DFT results

* amorphous Si$_{3}$N$_{4}$ (4.3 NH$_{2}$ and 4.3 NH per nm²) relative to amorphous SiO$_{2}$ (4.1 OH per nm²), initial uptake of trichloro(cyclopentadienyl)hafnium with no inhibitor, precursor pressure of 10 Pa: transition-state theory on rev-vdW-DF2//r2SCAN+rVV10 (no better than guessing on published processes) (remark: this method missed its lab check on sticking probabilities; first steps on ideal surfaces, not a film's selectivity; one patch of a glass that a learned potential made; the slab has a lower form; this approach missed its lab check on selectivity; uptake on SiO2 may be too low) base-10 logarithm of the uptake rate on Si$_{3}$N$_{4}$ normalized to that on SiO$_{2}$ at 150 °C 0.2, base-10 logarithm of the uptake rate on Si$_{3}$N$_{4}$ normalized to that on SiO$_{2}$ at 250 °C 0.0, base-10 logarithm of the uptake rate on Si$_{3}$N$_{4}$ normalized to that on SiO$_{2}$ at 350 °C -0.2